{"formula": "Al1 As1 In1 P1", "sg": "R3m", "case": "under 3 GPa", "xc": "r2SCAN meta-GGA", "computed band gap [eV]": 1.7}
{"formula": "Ca2 K1 P2 Rb1", "sg": "P4mm", "xc": "WC", "computed band gap [eV]": 1.5}
{"formula": "cadmium metagermanate ilmenite", "sg": "R-3", "xc": "DD-RSH-CAM", "computed band gap [eV]": 4.6}
{"formula": "Ca2 F6 Mg1", "sg": "P-31m", "case": "-1.5% [0001] uniaxial strain", "xc": "N12-SX", "computed band gap [eV]": 9.2}
{"formula": "N4 Nb2 Ta1 Ti1", "sg": "P4mm", "case": "fixed HfTaNb2N4 cell", "xc": "HSE06 hybrid DFT", "computed band gap [eV]": 0.0}
{"formula": "Si2Ge3C", "sg": "Imm2", "xc": "DFT (PBEsol)", "computed band gap [eV]": 0.0}
{"formula": "As1 Li3 S1 Se3", "sg": "Cm", "case": "fixed Li3SbSe3S cell", "xc": "evGW@r²SCAN", "computed band gap [eV]": 3.7}
{"formula": "Mo1 Ta1 W2", "sg": "Immm", "case": "under 8 GPa", "xc": "HSE06 hybrid DFT", "computed band gap [eV]": 0.0}
{"formula": "Se4 Sn1 Ta1 Te2 Zr1", "sg": "Cm", "xc": "BEEF-vdW", "computed band gap [eV]": 0.0}
{"formula": "Ba1 Ca1 S2", "sg": "P6_3/mmc", "xc": "HSE06 hybrid DFT", "computed band gap [eV]": 3.0}
{"formula": "Au1 O2 Rb5 Te1", "sg": "P4/mmm", "case": "fixed K5AuO2Te cell", "xc": "HSE06 hybrid DFT", "computed band gap [eV]": 2.3}
{"formula": "In1 Na1 S2", "sg": "P3m1", "xc": "r²SCAN0", "computed band gap [eV]": 3.8, "observed": "In1 Na1 S2 (R-3m): band gap 2.3 eV"}
{"formula": "Ru2 Ta1", "sg": "I4/mmm", "xc": "TASK", "computed band gap [eV]": 0.0}
{"formula": "Al3NP2", "sg": "C222", "xc": "HSE06 hybrid DFT", "computed band gap [eV]": 0.8}
{"formula": "Se2 Te2 V1 W1", "sg": "P3m1", "xc": "HSE06 hybrid DFT", "computed band gap [eV]": 0.0}
{"formula": "Rh9 Sb2 Ti1", "sg": "P-3m1", "case": "fixed TiV2Rh9 cell", "xc": "optB86b-vdW", "computed band gap [eV]": 0.0}
{"formula": "In4As3P", "sg": "Pm-3m", "xc": "HSE06 hybrid DFT", "computed band gap [eV]": 0.0}
{"formula": "Pt4ZnCuAl2", "sg": "Cmmm", "xc": "HSEsol", "computed band gap [eV]": 0.0}
{"formula": "Si4 Sn1", "sg": "Imm2", "xc": "r2SCAN meta-GGA", "computed band gap [eV]": 0.4}
{"formula": "Au1 Zn1", "sg": "P2_13", "xc": "HSE12", "computed band gap [eV]": 0.0, "observed": "Au1 Zn1 (CsCl type, Pm-3m): band gap 0 eV (a metal, no gap)"}
{"formula": "LuVO4 (lutetium orthovanadate)", "sg": "I4_1/amd", "case": "fixed BiVO4 cell", "xc": "DD-PBE0", "computed band gap [eV]": 4.9, "observed": "unstrained LuVO4 (I41/amd): band gap 3.8 eV (single crystal)"}
{"formula": "ZnS (zinc sulphide)", "sg": "P3m1", "case": "biaxially strained by +2% in the (10-10) plane", "xc": "DD-r²SCANH", "computed band gap [eV]": 3.7, "observed": "unstrained ZnS (β, F-43m): band gap 3.54 eV (300 K)"}
{"formula": "B2 In2 N1 Sb3", "sg": "P3m1", "xc": "HSEsol", "computed band gap [eV]": 0.0}
{"formula": "Cl1 I5 P3 Rh3", "sg": "P31m", "xc": "HISS", "computed band gap [eV]": 0.8}
{"formula": "scheelite-type zirconium germanate", "case": "biaxially strained by +0.8% in the (100) plane", "xc": "HLE17", "computed band gap [eV]": 4.3}
{"formula": "HI (hydrogen iodide)", "sg": "Cmc2_1", "case": "under 1 GPa", "xc": "r²SCAN+D4", "computed band gap [eV]": 3.1}
{"formula": "Cu2 Hf1 Zn1", "sg": "Fm-3m", "xc": "WC", "computed band gap [eV]": 0.0}
{"formula": "Ga1 N5 Sc4", "sg": "I4/m", "xc": "HISS+SOC", "computed band gap [eV]": 2.2}
{"formula": "Cl1 Mg1 O4 Ru1", "sg": "C2/m", "xc": "DFT (PBEsol)", "computed band gap [eV]": 0.0}
{"formula": "TiN (titanium mononitride)", "sg": "P-62m", "xc": "HSE06 hybrid DFT", "computed band gap [eV]": 0.0, "observed": "TiN (rock-salt (B1), Fm-3m): band gap 0 eV (a metal, no gap)"}
{"formula": "KLi4NBr2", "sg": "R-3m", "xc": "HSE06 hybrid DFT", "computed band gap [eV]": 2.1}
{"formula": "Al1 As2 In3 P2", "sg": "Amm2", "xc": "r²SCAN+D3(BJ)", "computed band gap [eV]": 1.1}